r2SCAN+U+rVV10 predicts that Fe₂Sc₂Sb₂O₉ (Pbam) has a heat of formation of -2.33 eV/atom.

r2SCAN meta-GGA predicts that Mo₆CrRe₂C₉ (P6̄2m) has a heat of formation of -0.10 eV/atom.

r2SCAN+rVV10 gives AgTaSb₂S₆ (P2₁/c) a heat of formation of -0.50 eV/atom.

r2SCAN meta-GGA gives LaHf4Mo2 (P3) a heat of formation of 0.00 eV/atom.

r2SCAN meta-GGA predicts that SrCa₃Mg₂Ir₂O₁₂ (Pn3̄) has a heat of formation of -2.30 eV/atom.

r2SCAN meta-GGA predicts that Sr₃LaScN₄ (P1̄) has a heat of formation of -1.16 eV/atom.

r2SCAN meta-GGA predicts that Pd₆SiB (Pmc2₁) has a heat of formation of -0.40 eV/atom.

r2SCAN meta-GGA gives BaZrSnO₅ (P4/nmm) a heat of formation of -2.61 eV/atom.